Computed values

According to r2SCAN meta-GGA, ThGe (Pnma) has a shear modulus μ of 38 GPa and an E of 100 GPa.